First-principles data

DFT (PBE) predicts that the (10-10) hexagonal caesium cadmium bromide surface (P6_3/mmc) (13.7 Å slab) has an ionisation energy of 5.84 eV.

HSE06@PBE predicts that the (010) surface of Ga3AlP2As2 (Cm) (9.8 Å film) has an ionisation energy of 5.60 eV.

HSEsol gives the (11-20) rhombohedral Al2AsP surface (R3m) (6.0 Å slab) an ionisation energy of 5.94 eV.

DFT (PBEsol) gives the (11-20) β-sodium disulfide surface (11.3 Å slab) an ionisation energy of 4.16 eV.

DFT (PBE) predicts that the (11-20) rhombohedral Al2CS surface (R3m) (5.2 Å slab) has an ionisation energy of 4.42 eV.

WC gives the (11-20) trigonal AlGaNP surface (P3m1) (6.9 Å slab) an ionisation energy of 5.24 eV.

DFT (PBE) predicts that the (11-20) trigonal GaInN2 surface (P3m1) (8.5 Å slab) has an ionisation energy of 5.37 eV.

DFT (LDA) gives the (010) orthorhombic titania surface (Pnma) (5.7 Å slab) an ionisation energy of 8.13 eV. When TiO2 (phase not stated) is measured, the ionisation energy is 7.3 eV.

DFT (PBE) gives the (11-20) rhombohedral AlInN2 surface (R3m) (4.9 Å slab) an ionisation energy of 4.88 eV.

DFT (PBEsol) gives the (110) surface of zinc-blende InSb (F-43m) (6.9 Å film) an ionisation energy of 4.60 eV. Experimentally, the (110) surface of InSb (F-43m) has an ionisation energy of 4.77 eV (single crystal, (110) face, 300 K, p-type, 5e14 cm-3, photoelectric emission).

revPBE+D3(BJ) gives the (11-20) surface of Ga2Al3As3Sb2 (R3m) (8.3 Å film) an ionisation energy of 4.88 eV.

hybrid DFT (HSE06) gives the (110) surface of galena (lead(II) sulfide) (Fm-3m) (8.3 Å slab) an ionisation energy of 5.03 eV. In the lab, PbS (Fm-3m) shows an ionisation energy of 5 eV (photoemission threshold).